| crystal | space group | case | method | remark | N(E) within ~0.2 eV of E_F [states/eV per atom] |
|---|---|---|---|---|---|
| Hf1 N2 Nb1 | P6_3/mmc, #194 | in the HfZrN2 lattice | r²SCAN | doubtful | 0.600 |